Calculated properties

At the r2SCAN meta-GGA level, the (11-20) surface of Hf4ZnAlN2 (P-6m2) (6.4 Å film) shows a ⟨d<sub>NN</sub>⟩ of 2.231 Å, a slab thickness d between the centres of the outermost atoms of 4.845 Å and a separation of the closest pair of atoms of 2.051 Å.
At the HSE06 hybrid DFT level, the (001) surface of CsAu2F7 (C2/c) (9.4 Å film) shows a ⟨d<sub>NN</sub>⟩ of 2.027 Å, a slab thickness d between the centres of the outermost atoms of 9.096 Å and a separation of the closest pair of atoms of 1.884 Å.